Mg2SeS (P-4m2), -3% uniaxial strain along [100], other dimensions held
functional: r²SCAN
electron effective mass: 0.29 electron masses